## VFeCoIn (F-43m)
r2SCAN results
remark: not the ground state; doubtful
V/N: 13.9 A^3/atom

## BaCaAu2 (P4/mmm)
r2SCAN results
heat of formation: -0.77 eV per atom